Simulation summary

CuNi2In2 (P-3m1) | r²SCAN | calculated E$_g$ 0.00 eV